A complex of a substitutional Mg impurity at the Ti site and a substitutional Mg impurity at the Ti site (MgTi–MgTi) in rutile titanium(IV) oxide (charge -1, spin 1/2, about C1 symmetry, nucleus: Ti with 6 O at 1.80 to 2.16 Å, 2.16 Å from the atom with the most spin) was studied in DD-PBE0 on HSE06 geometries (remark: this charge is never the stable one), where its isotropic part of the ⁴⁷Ti hyperfine tensor equals 1.16 MHz, its axial component of the ⁴⁷Ti hyperfine tensor, (A∥ − a_iso)/2 equals -0.04 MHz, its e²qQ/h of ⁴⁷Ti equals -42.7 MHz and its net spin within the atom's Voronoi cell equals -0.006 electrons.